r2SCAN meta-GGA predicts that an In atom (bonded to 6 O; 2.78 Å from the defect) at interstitial H (charge +1; as a hydroxyl; nearest metals Zn at 2.2 Å, In at 2.6 Å, Ga at 2.7 Å, In at 2.8 Å and Ga at 2.9 Å) in amorphous InGaZnO4 (remark: such values missed their lab check, which had only other elements; a learned potential made the glass) has a ¹¹⁵In quadrupolar coupling constant C_Q of 106 MHz and an asymmetry parameter η of the electric field gradient tensor of 0.59.

r2SCAN meta-GGA predicts that an In atom (with a share of the trapped electrons; neighbours O at 2.10, 2.19, 2.20 and 2.24 Å; nearest metal In at 2.99 Å; 2.86 Å from the defect) at interstitial H (charge -1; as a hydroxyl; nearest metals Ga at 2.3 Å, Zn at 2.5 Å, In at 2.7 Å, In at 2.8 Å and Zn at 2.8 Å) in a-In–Ga–Zn–O with cation ratio In:Ga:Zn = 2:1:1 (remark: such values missed their lab check, which had only other elements; a learned potential made the glass; it may ionize in a larger cell; metals trap two of the electrons, and in HSE06 such forms are almost never as stable as charge +1; includes a lasting rearrangement of the glass) has a ¹¹⁵In quadrupolar coupling constant C_Q of 132 MHz and an asymmetry parameter η of the electric field gradient tensor of 0.54.